Within HSE, a (100) slab of barite-type barium chromate(VI) (9.0 Å thick layer) is found to have a mean nearest-neighbour (NN) spacing of 1.795 Å, a film thickness measured between the outermost atomic centers of 7.292 Å and a shortest interatomic distance of 1.598 Å.
Within GGA-PBEsol, the SrMg4(100) surface in I4/m (10.8 Å thick layer) is found to have a mean nearest-neighbour (NN) spacing of 3.113 Å, a film thickness measured between the outermost atomic centers of 9.239 Å and a shortest interatomic distance of 2.905 Å.